Computed values

r2SCAN gives a Ga-on-Ge substitution in chalcopyrite CdGeAs2 (on 1 of 8 sublattice sites) a calculated energy gap between occupied and unoccupied states of 0.000 eV.
HSE06 gives a Si-on-Al substitution in cubic Mn2CoAl [F-43m, No. 216] (on 1 of 8 sublattice sites) (remark: doubtful: the moment doesn't fit the electron count, so bands are partly filled on this k-mesh) a calculated energy gap between occupied and unoccupied states of 0.000 eV, a total spin magnetic moment of the cell of 65.45 μB and a largest atomic spin magnetic moment of 3.777 μB.
MS0 predicts that a neutral vacancy on the Sb sublattice (site 4 of 4) in trigonal In3AsSb2 [P3m1, No. 156] (calculated in a cell of 36 atoms) has a calculated energy gap between occupied and unoccupied states of 0.000 eV.
HSE06 predicts that a C-on-N substitution (site 1 of 3) in tetragonal Ga2AlN3 [P-4m2, No. 115] (on 1 of 24 sublattice sites) has a calculated energy gap between occupied and unoccupied states of 0.000 eV.
DSH predicts that a N-on-O substitution (3-fold site) in rhombohedral SrMgS2O8 [R-3, No. 148] (on 1 of 24 sublattice sites) has a calculated energy gap between occupied and unoccupied states of 6.007 eV, a total spin magnetic moment of the cell of 1 μB and a largest atomic spin magnetic moment of 0.571 μB.
optB86b-vdW gives SnGeTe2 [C2] a calculated energy gap between occupied and unoccupied states of 0.171 eV.
HSE06 predicts that a Cd-on-In substitution (site 3 of 3) in rhombohedral In3Ga3AlP7 [R3m, No. 160] (on 1 of 9 sublattice sites) has a calculated energy gap between occupied and unoccupied states of 0.000 eV.
RS-DDH gives a neutral K interstitial in KMnSbCl6 [P312] (27-atom cell) a calculated energy gap between occupied and unoccupied states of 2.748 eV, a total spin magnetic moment of the cell of 14 μB and a largest atomic spin magnetic moment of 4.570 μB.
r2SCAN predicts that a neutral vacancy on the P sublattice (site 2 of 5) in rhombohedral Ga8P5As3 [R3m, No. 160] (calculated in a cell of 48 atoms) has a calculated energy gap between occupied and unoccupied states of 0.000 eV.
LDA gives Au substituting for Mo in 2H-MoSe2 [P63/mmc] (25% Au) a calculated energy gap between occupied and unoccupied states of 0.000 eV.
LDA gives Sn substituting for Sb in SbAlTe3 [P-1] (1 in 6) a calculated energy gap between occupied and unoccupied states of 0.000 eV.
PBEsol+D3 gives a Br-on-Te substitution (next to 4 Hg) in tetragonal CdHg4Te5 [I-4, No. 82] (dopant: Br, 6.67%) a calculated energy gap between occupied and unoccupied states of 0.000 eV.
PBEsol gives Te substituting for Cu in SrCu2O2 [I41/amd] (1 in 12) a calculated energy gap between occupied and unoccupied states of 0.000 eV.
PBEsol predicts that tetragonal Mg2GaHg5Te8 [I-42m, No. 121] (widely separated impurity pair) has a calculated energy gap between occupied and unoccupied states of 0.000 eV.
vdW-DF3-opt1 predicts that a Be-on-Ag substitution in tetragonal Ag2ZnSnS4 [I-42m, No. 121] (on 1 of 8 sublattice sites) has a calculated energy gap between occupied and unoccupied states of 0.000 eV.
HLE16 predicts that triclinic BaSr2CrF8 [P-1, No. 2] has a calculated energy gap between occupied and unoccupied states of 1.793 eV.
PBEsol gives a Bi-on-Pb substitution in cubic NaHgPbSb [F-43m, No. 216] (dopant: Bi, 25%) (remark: doubtful: the moment doesn't fit the electron count, so bands are partly filled on this k-mesh) a calculated energy gap between occupied and unoccupied states of 0.000 eV.
HSE06 gives a Sb-on-Se substitution (site 1 of 2) in monoclinic Hg7Se2Te5 [Cm, No. 8] (on 1 of 6 sublattice sites) a calculated energy gap between occupied and unoccupied states of 0.000 eV.
LDA gives a Zn-on-Al substitution in tetragonal GaAl2P2Sb [I-4m2, No. 119] (on 1 of 10 sublattice sites) a calculated energy gap between occupied and unoccupied states of 0.000 eV.
DD-r²SCANH gives a Sb-on-Se substitution in cubic Mg3CdSe4 [P-43m, No. 215] (on 1 of 16 sublattice sites) a calculated energy gap between occupied and unoccupied states of 1.579 eV, a total spin magnetic moment of the cell of 1 μB and a largest atomic spin magnetic moment of 0.427 μB.
PBEsol+D3 gives a neutral vacancy on the In sublattice (site 4 of 6) in trigonal In6P5Sb [P3m1, No. 156] (calculated in a cell of 36 atoms) (remark: doubtful: the moment doesn't fit the electron count, so bands are partly filled on this k-mesh) a calculated energy gap between occupied and unoccupied states of 0.000 eV.
CAM-B3LYP gives a Hg-on-Na substitution in tetragonal KNa2VO4 [I-42m, No. 121] (on 1 of 8 sublattice sites) a calculated energy gap between occupied and unoccupied states of 3.947 eV, a total spin magnetic moment of the cell of 1 μB and a largest atomic spin magnetic moment of 0.313 μB.
r2SCAN predicts that a Si-on-Sb substitution (site 5 of 6) in monoclinic InGaSb2 [Pm, No. 6] (on 1 of 12 sublattice sites) has a calculated energy gap between occupied and unoccupied states of 0.000 eV.
r2SCAN predicts that a N-on-O substitution (next to 2 In and 1 Sc) in monoclinic K2ScInO4 [P2/m, No. 10] (on 1 of 16 sublattice sites) has a calculated energy gap between occupied and unoccupied states of 1.181 eV.
DD-RSH-CAM gives an Ag-on-Si substitution (site 1 of 2) in 4H-SiC [P63mc, No. 186] (on 1 of 16 sublattice sites) a calculated energy gap between occupied and unoccupied states of 0.000 eV.
HSE06 predicts that a Ga-on-Sn substitution (site 1 of 3) in monoclinic Sn3Ge13 [Cm, No. 8] (on 1 of 6 sublattice sites) has a calculated energy gap between occupied and unoccupied states of 0.000 eV.
r2SCAN predicts that neutral interstitial H in BC8 Si (calculated in a cell of 32 atoms) has a calculated energy gap between occupied and unoccupied states of 0.000 eV.
HSE06 predicts that a neutral vacancy on the Si sublattice (site 2 of 5) in monoclinic Ge7Si5 [Pm, No. 6] (calculated in a cell of 24 atoms) has a calculated energy gap between occupied and unoccupied states of 0.000 eV.
HSE06 predicts that Y3In3ZrTe8 [R-3m] has a calculated energy gap between occupied and unoccupied states of 0.027 eV.
r2SCAN predicts that Sb substituting for Sn in SnGe6Si [Pm] (1 in 4) has a calculated energy gap between occupied and unoccupied states of 0.000 eV.
PBEsol+D3 gives Se substituting for Cl in Ba3SiCl2 [Immm] (1 in 10) a calculated energy gap between occupied and unoccupied states of 0.000 eV.
optB88-vdW predicts that a Pb-on-Si substitution (site 2 of 2) in orthorhombic SnSiGe2 [C222, No. 21] (dopant: Pb, 16.7%) has a calculated energy gap between occupied and unoccupied states of 0.027 eV.